Calculated properties

[transition-state theory on optB88-vdW//r2SCAN+rVV10 (no better than guessing on published processes)] pair of bare Ru(0001) and, as its reference, amorphous SiO₂ with 4.1 OH/nm², initial uptake of triethylaluminium after the inhibitor (dimethylamino)trimethylsilane (100 Pa; a layer with a one-molecule gap in each cell wherever it stays), precursor gas at 10 Pa (remark: r2SCAN+rVV10 missed its lab check on sticking probabilities; first steps on ideal surfaces, not a film's selectivity; one patch of a glass that a learned potential made; the slab has a lower form; this approach missed its lab check on selectivity; uptake on Ru(0001) may be too high; uptake on SiO2 may be too high): log10 of the uptake rate ratio of Ru(0001) to SiO₂ at 150 °C = 0.7, log10 of the uptake rate ratio of Ru(0001) to SiO₂ at 250 °C = 1.7